First-principles data

We ran r²SCAN+rVV10 on Ga3Mo2S7 (space group P-6) and found that its density ρ is 4.19 g cm⁻³, its energy above the convex hull of competing phases is 15 meV atom⁻¹ and its cohesive energy (E_coh) is 4.42 eV atom⁻¹.
We ran DFT-r2SCAN on Ta7Mo2Ga3 (space group P4_2/mmc, No. 131) and found that its density ρ is 13.83 g cm⁻³, its energy above the convex hull of competing phases is 150 meV atom⁻¹, its cohesive energy (E_coh) is 6.44 eV atom⁻¹ and its electronic density of states at the Fermi level N(E_F) is 1.28 per eV per atom.
When Mn5Fe2 (space group Cmmm, No. 65) is calculated with DFT-r2SCAN, the density ρ is 6.95 g cm⁻³, the energy above the convex hull of competing phases is 78 meV atom⁻¹, the cohesive energy (E_coh) is 3.56 eV atom⁻¹ and the electronic density of states at the Fermi level N(E_F) is 0.57 per eV per atom.
When BaLu2O4 (space group Cmcm, No. 63) is calculated with DFT-r2SCAN, the density ρ is 8.72 g cm⁻³, the energy above the convex hull of competing phases is 45 meV atom⁻¹ and the cohesive energy (E_coh) is 6.68 eV atom⁻¹.
When zinc-blende cadmium selenide (space group F-43m, No. 216) is calculated with r²SCAN+rVV10, the density ρ is 5.59 g cm⁻³, the energy above the convex hull of competing phases is -379 meV atom⁻¹ and the cohesive energy (E_coh) is 2.73 eV atom⁻¹. As measured, it has a density of 5.66 g/cm³ (zinc blende). As measured, CdSe (P63mc) has a cohesive energy of 2.46 eV per atom (Born-Haber cycle).
When Ta4Nb2C5 (space group C2/m, No. 12) is calculated with DFT-r2SCAN, the density ρ is 12.15 g cm⁻³, the energy above the convex hull of competing phases is 5 meV atom⁻¹, the cohesive energy (E_coh) is 8.23 eV atom⁻¹ and the electronic density of states at the Fermi level N(E_F) is 0.33 per eV per atom.
When K2CuAsS4 (space group Fddd) is calculated with DFT-r2SCAN, the density ρ is 2.67 g cm⁻³, the energy above the convex hull of competing phases is 112 meV atom⁻¹ and the cohesive energy (E_coh) is 3.23 eV atom⁻¹.
We ran r²SCAN+rVV10 on W2Si3As3Se4 (space group P-6, No. 174) and found that its density ρ is 6.05 g cm⁻³, its energy above the convex hull of competing phases is 44 meV atom⁻¹ and its cohesive energy (E_coh) is 4.60 eV atom⁻¹.
When RbKB24N24(N3)2 (space group P1, No. 1) is calculated with r²SCAN+rVV10, the density ρ is 2.19 g cm⁻³, the energy above the convex hull of competing phases is 28 meV atom⁻¹ and the cohesive energy (E_coh) is 6.52 eV atom⁻¹.
When BaHg5 (space group P6/mmm, No. 191) is calculated with DFT-r2SCAN, the density ρ is 11.13 g cm⁻³, the energy above the convex hull of competing phases is 3 meV atom⁻¹, the cohesive energy (E_coh) is 1.09 eV atom⁻¹ and the electronic density of states at the Fermi level N(E_F) is 0.42 per eV per atom.
We ran DFT-r2SCAN on ScB3C3 (space group P-62m, No. 189) and found that its density ρ is 2.62 g cm⁻³, its energy above the convex hull of competing phases is 48 meV atom⁻¹ and its cohesive energy (E_coh) is 6.85 eV atom⁻¹.
We ran DFT-r2SCAN on post-perovskite magnesium metasilicate and found that its density ρ is 4.10 g cm⁻³, its energy above the convex hull of competing phases is 246 meV atom⁻¹ and its cohesive energy (E_coh) is 5.80 eV atom⁻¹. As measured, MgSiO3 (pyroxene) has a density of 3.21 g/cm³ (298 K, magnesium end-member).
When Ag3Cd2In (space group P2/c, No. 13) is calculated with DFT-r2SCAN, the density ρ is 9.58 g cm⁻³, the cohesive energy (E_coh) is 2.25 eV atom⁻¹ and the electronic density of states at the Fermi level N(E_F) is 0.27 per eV per atom.
When Pb2ZrGeO6 (space group R3m, No. 160) is calculated with DFT-r2SCAN, the density ρ is 8.77 g cm⁻³, the energy above the convex hull of competing phases is 62 meV atom⁻¹ and the cohesive energy (E_coh) is 5.36 eV atom⁻¹.
When wurtzite BeSe (space group P63mc) is calculated with r²SCAN+rVV10, the density ρ is 4.28 g cm⁻³, the energy above the convex hull of competing phases is 8 meV atom⁻¹ and the cohesive energy (E_coh) is 4.23 eV atom⁻¹. When BeSe (F-43m) is measured, the cohesive energy is 725 kJ/mol (heats of formation). When BeSe (sphalerite, F-43m) is measured, the density is 4.315 g/cm³.
We ran r²SCAN+U on orthorhombic lanthanum titanium trioxide (space group Pnma, No. 62) and found that its density ρ is 6.18 g cm⁻³ and its energy above the convex hull of competing phases is -69 meV atom⁻¹.
When V2B2N2(BF4)F3 (space group P312, No. 149) is calculated with r²SCAN+U+rVV10, the density ρ is 2.73 g cm⁻³ and the energy above the convex hull of competing phases is 33 meV atom⁻¹.
When La3Ga3Al2O12 (space group Ia-3d, No. 230) is calculated with DFT-r2SCAN, the density ρ is 5.88 g cm⁻³, the energy above the convex hull of competing phases is 28 meV atom⁻¹ and the cohesive energy (E_coh) is 6.12 eV atom⁻¹.
We ran r²SCAN+rVV10 on NaMgBr3 (space group R-3, No. 148) and found that its density ρ is 3.56 g cm⁻³, its energy above the convex hull of competing phases is 23 meV atom⁻¹ and its cohesive energy (E_coh) is 3.20 eV atom⁻¹.
We ran DFT-r2SCAN on Rb2Si4O9 (space group P-1, No. 2) and found that its density ρ is 2.75 g cm⁻³ and its cohesive energy (E_coh) is 5.89 eV atom⁻¹. In the lab, Rb2Si4O9 (amorphous) shows a density of 2.862 g/cm³.
When GdTaON2 (space group Pna2_1, No. 33) is calculated with DFT-r2SCAN, the density ρ is 10.11 g cm⁻³, the energy above the convex hull of competing phases is 15 meV atom⁻¹ and the cohesive energy (E_coh) is 7.07 eV atom⁻¹.
When CaGaC3 (space group P6/mmm) is calculated with DFT-r2SCAN, the density ρ is 3.48 g cm⁻³, the energy above the convex hull of competing phases is -37 meV atom⁻¹, the cohesive energy (E_coh) is 5.84 eV atom⁻¹ and the electronic density of states at the Fermi level N(E_F) is 0.20 per eV per atom.
We ran DFT-r2SCAN on CrMn4Cu2Al5Si6 (space group P4mm, No. 99) and found that its density ρ is 5.42 g cm⁻³, its energy above the convex hull of competing phases is 8 meV atom⁻¹, its cohesive energy (E_coh) is 4.18 eV atom⁻¹ and its electronic density of states at the Fermi level N(E_F) is 0.15 per eV per atom.
We ran DFT-r2SCAN on TcGe (space group Pnma, No. 62) and found that its density ρ is 9.35 g cm⁻³, its energy above the convex hull of competing phases is 82 meV atom⁻¹, its cohesive energy (E_coh) is 5.16 eV atom⁻¹ and its electronic density of states at the Fermi level N(E_F) is 0.53 per eV per atom.